Computed values

When the silver gallium telluride AgGaTe2 (space group P21/c) is calculated with r2SCAN+rVV10, the mh* along b is 0.91 mₑ, the mh* (11° from c*) is 0.99 mₑ and the mh* (11° from a) is 1.9 mₑ. When AgHgTeI (space group R3m) is calculated with r2SCAN+rVV10, the hole effective mass in the ab plane is 0.37 mₑ and the m*h,∥c is 1.5 mₑ. When K2Li4SbP (space group Pmm2) is calculated with r2SCAN, the effective hole mass parallel to a is 0.20 mₑ, the mh* along b is 1.1 mₑ and the m*h,∥c is 13 mₑ. When the thallium osmium bromide Tl2OsBr6 (space group I4/mmm) is calculated with r2SCAN+rVV10, the hole effective mass in the ab plane is 1.9 mₑ.